C [Fd-3m], under a constant hydrostatic pressure of 8 GPa, in tension along [100], other stresses relaxed, stress and strain counted from the hydrostatic state by r2SCAN => shortest C–C bond length at peak stress among bonds present in the unstrained crystal 1.76 angstrom, maximum C-C distance at maximum stress among pairs that are neighbors at zero strain 1.76 angstrom
Σ9 (114)[1-10] symmetric tilt grain boundary in rock-salt TaC by r2SCAN => closest C-C approach 1.49 angstrom, nearest-neighbor C-Ta distance (shortest) 2.07 angstrom, closest Ta-Ta approach 2.93 angstrom
cubic V8C7 [No. 212] by rev-vdW-DF2 => nearest-neighbour C-C distance 2.904 angstrom, shortest C-V interatomic distance 1.918 angstrom, nearest-neighbour V-V distance 2.836 angstrom
(31-41) twin boundary in WC-type WC by r2SCAN => closest C-C approach 1.45 angstrom, nearest-neighbor C-W distance (shortest) 2.08 angstrom, closest W-W approach 2.64 angstrom